Crystal  System  Method  Remark  Result
aqueous cleavage of the Zn-O bond of Zn(OH)(H2O)2-OSn(OH)3 (a cluster model of an oxide of In, Ga, Zn or Sn, such as IGZO or ITO) by acid hydrolysis with H3O⁺  3 additional explicit water molecules, 1 M etchant, hydrolysis  PBE0-D3(BJ)/SMD//B3LYP-D4  this method missed its lab check; the change with temperature is unreliable; a structure keeps a stray imaginary mode; the metal has fewer neighbors than in many solids, so may react far more easily than its film; the metal may hold too few waters; ωB97M-V's barriers on metals are below measured ones; forms with a further bridge, which can be much lower, were left out  log10 of the Eyring rate per bond in s⁻¹ (80 °C, 1 mol/L of etchant) 8.0; log10 of the Eyring rate per bond in s⁻¹ (160 °C, 1 mol/L of etchant) 8.5
cleavage of the Si-N bond in Si(NH2)2(OH)-NHSiH3 (a Si3N4 model cluster) by aqueous F⁻  3 additional explicit water molecules, 1 M etchant, associative mechanism  r2SCAN-D4/SMD//B3LYP-D4  this method missed its lab check; the change with temperature is unreliable; ωB97M-V's Si-N barriers are far below those from measured etch rates  log10 of the Eyring rate per bond in s⁻¹ (80 °C, 1 mol/L of etchant) 2.5
aqueous cleavage of the Sn-O bond of Sn(OH)3-OSi(OH)3 (a cluster model of a silicate of Sn) by acid hydrolysis with H3O⁺  3 additional explicit water molecules, 1 M etchant, hydrolysis  ωB97M-V/C-PCM//B3LYP-D4  this method missed its lab check; the change with temperature is unreliable; the metal has fewer neighbors than in many solids, so may react far more easily than its film; the metal may hold too few waters; ωB97M-V's barriers on metals are below measured ones; forms with a further bridge, which can be much lower, were left out  log10 of the Eyring rate per bond in s⁻¹ (80 °C, 1 mol/L of etchant) 4.2; log10 of the Eyring rate per bond in s⁻¹ (160 °C, 1 mol/L of etchant) 5.8
reaction of H3PO4 with B(OH)2–OB(OH)2 (model compound for B2O3) that cleaves the B–O linkage in aqueous solution  3 additional explicit water molecules, 1 M etchant, associative mechanism  PBE0-D3(BJ)/SMD//B3LYP-D4  this method missed its lab check; the change with temperature is unreliable  log10 of the Eyring rate per bond in s⁻¹ (80 °C, 1 mol/L of etchant) 4.4; log10 of the Eyring rate per bond in s⁻¹ (160 °C, 1 mol/L of etchant) 4.0
aqueous Si–N bond cleavage in Si(OH)3-NHSiH3 (Si3N4 cluster model) by H2O with the assistance of H3PO4  3 additional explicit water molecules, 1 M etchant, associative mechanism  ωB97M-V/C-PCM//B3LYP-D4  this method missed its lab check; the change with temperature is unreliable; ωB97M-V's Si-N barriers are far below those from measured etch rates  log10 of the Eyring rate per bond in s⁻¹ (80 °C, 1 mol/L of etchant) 4.6; log10 of the Eyring rate per bond in s⁻¹ (160 °C, 1 mol/L of etchant) 4.1
aqueous oxidation of the Si-Si bond of Si(SiH3)(CH3)(OH)-SiH3 (a cluster model of silicon with carbon) by peracetic acid  3 additional explicit water molecules, 1 M etchant, stepwise oxidation  ωB97M-V/C-PCM//B3LYP-D4  this method missed its lab check; the change with temperature is unreliable  log10 of the Eyring rate per bond in s⁻¹ (80 °C, 1 mol/L of etchant) -4.2
breaking of the Si-N bond in a cluster model of SiBN, Si(OH)3-NHBH2, on reaction with HF2⁻ in the aqueous phase  3 additional explicit water molecules, 1 M etchant, associative mechanism  LC-ωPBE-D3(BJ)/SMD//B3LYP-D4  this method missed its lab check; the change with temperature is unreliable; ωB97M-V's Si-N barriers are far below those from measured etch rates  log10 of the Eyring rate per bond in s⁻¹ (80 °C, 1 mol/L of etchant) 0.3
Si-N bond breaking in silicon nitride (modeled by the cluster Si(NH2)2(OH)-NHSiH3) by H2O with assistance from 1,2-ethanediamine in aqueous solution  3 additional explicit water molecules, 1 M etchant, associative mechanism  PBE0-D3(BJ)/SMD//B3LYP-D4  this method missed its lab check; the change with temperature is unreliable; ωB97M-V's Si-N barriers are far below those from measured etch rates  log10 of the Eyring rate per bond in s⁻¹ (80 °C, 1 mol/L of etchant) 2.9